Simulation summary

When Va_Cu^0 in Al1 Cu1 P4 Sn2 (I-4, tetragonal) (Cu-rich chemical potentials) is calculated with r2SCAN, the energy of formation is 1.60 eV.

When Va_V^0 in Al1 Li1 Mg2 O8 V4 (I-42d, tetragonal) (V-rich chemical potentials) is calculated with r2SCAN+U, the energy of formation is 0.40 eV.

We ran r2SCAN on Va_Rh^0 in Ga1 Rh3 Sb1 (P4/nmm, tetragonal) (Rh-rich chemical potentials) and found that its energy of formation is 0.90 eV.

When a neutral Pt vacancy in Fe4Pt5 (I4/mmm) (Pt-rich) is calculated with r2SCAN, the energy of formation is 1.63 eV.

We ran r2SCAN on a neutral Ca vacancy in Ca2Rh2Al (Immm) (Ca-rich) and found that its energy of formation is 2.85 eV.

When a neutral Co vacancy in Zr12Co15Al32 (R-3m) (Co-rich) is calculated with r2SCAN, the energy of formation is 0.26 eV.

When Va_N^0 in Li2 N2 Zr1 (P-3m1, trigonal) (N-rich chemical potentials) is calculated with r2SCAN, the energy of formation is 4.43 eV.

When Va_O^0 in Mo2 Nb2 O11 (Pmn2_1, orthorhombic) (O-rich chemical potentials) is calculated with r2SCAN, the energy of formation is 2.65 eV.